antimony substituted for arsenic at the interface of In0.25Ga0.75As grown on GaAs(001), 2D concentration of 0.78×10¹⁴ atoms per cm² by DFT (r2SCAN) → segregation energy (from the interior of GaAs) 0.00 eV, segregation energy (from the interior of In0.25Ga0.75As) -0.04 eV, shift of the band offsets (In0.25Ga0.75As less GaAs) 0.00 eV